DFT results

Si on C's site near the interface of SiO2 on 4H-SiC(11-20), 0.3 Å into the 4H-SiC from interface 2, at a site bonded to 1 O + 3 Si / HISS (remark: one site in one model; a metastable level in HSE06; includes a wider rearrangement of the stack; its depth differs with its charge; the same calculation in HSE06 missed its lab check) / E(-1/-2) − E_V in terms of the 4H-SiC valence band edge 3.06 eV